Formula	Case	Functional	Remark	Reactive adsorption energy (against half a free Cl2 molecule) [eV]
atomic Cl adsorbed on 4H-SiC(0001), with one H on each top Si atom	coverage 1.02 per nm², reacted: HCl (with H from the surface, unbound)	RPBE-D3//r2SCAN+rVV10	not checked against measurements	0.40